DFT results

* La2Au3Ga4Ge (space group P-4m2, #115): r²SCAN absorption of a small sphere in water (400 to 700 nm) 15 μm²/μm³, absorption of a small sphere in water (700 to 1350 nm) 5.4 μm²/μm³
* Sc5AuGa2 (space group I4/mcm, #140): r²SCAN absorption of a small sphere in water (400 to 700 nm) 24 μm²/μm³, absorption of a small sphere in water (700 to 1350 nm) 5.4 μm²/μm³
* Ca4Pd3Au (space group P4/mmm): r²SCAN absorption of a small sphere in water (400 to 700 nm) 37 μm²/μm³, absorption of a small sphere in water (700 to 1350 nm) 3.7 μm²/μm³
* Mn2CuAl3 (space group P4/mmm, #123): r²SCAN absorption of a small sphere in water (400 to 700 nm) 14 μm²/μm³, absorption of a small sphere in water (700 to 1350 nm) 4.7 μm²/μm³
* LaPd7 (space group Fm-3m, #225): r²SCAN absorption of a small sphere in water (400 to 700 nm) 19 μm²/μm³, absorption of a small sphere in water (700 to 1350 nm) 6.1 μm²/μm³
* CoSn2 (space group C2/m): r²SCAN absorption of a small sphere in water (400 to 700 nm) 11 μm²/μm³, absorption of a small sphere in water (700 to 1350 nm) 5.0 μm²/μm³
* CaZnSi2 (space group Cmcm, #63): r²SCAN absorption of a small sphere in water (400 to 700 nm) 15 μm²/μm³, absorption of a small sphere in water (700 to 1350 nm) 4.6 μm²/μm³
* Ba5Se4Br (space group Immm, #71): r²SCAN+rVV10 absorption of a small sphere in water (400 to 700 nm) 0.50 μm²/μm³, absorption of a small sphere in water (700 to 1350 nm) 15 μm²/μm³
* Sc3TaRh12 (space group P4/mmm): r²SCAN absorption of a small sphere in water (400 to 700 nm) 13 μm²/μm³, absorption of a small sphere in water (700 to 1350 nm) 2.5 μm²/μm³
* SrMgIn2 (space group Cmcm, #63): r²SCAN absorption of a small sphere in water (400 to 700 nm) 14 μm²/μm³, absorption of a small sphere in water (700 to 1350 nm) 4.5 μm²/μm³
* V12Pt3Si (space group Pmmm): r²SCAN absorption of a small sphere in water (400 to 700 nm) 10 μm²/μm³, absorption of a small sphere in water (700 to 1350 nm) 2.7 μm²/μm³
* Sc2PdZn16 (space group R3m, #160): r²SCAN absorption of a small sphere in water (400 to 700 nm) 12 μm²/μm³, absorption of a small sphere in water (700 to 1350 nm) 5.1 μm²/μm³
* CaGaAl (space group Pnma): r²SCAN absorption of a small sphere in water (400 to 700 nm) 9.9 μm²/μm³, absorption of a small sphere in water (700 to 1350 nm) 4.1 μm²/μm³
* CuRhSe4 (space group C2/m, #12): r²SCAN absorption of a small sphere in water (400 to 700 nm) 14 μm²/μm³, absorption of a small sphere in water (700 to 1350 nm) 3.6 μm²/μm³
* SrIr3Si2 (space group P6/mmm, #191): r²SCAN absorption of a small sphere in water (400 to 700 nm) 23 μm²/μm³, absorption of a small sphere in water (700 to 1350 nm) 4.3 μm²/μm³
* Ag4GeSb3Te8 (space group R-3m, #166): r²SCAN+rVV10 absorption of a small sphere in water (400 to 700 nm) 6.2 μm²/μm³, absorption of a small sphere in water (700 to 1350 nm) 2.1 μm²/μm³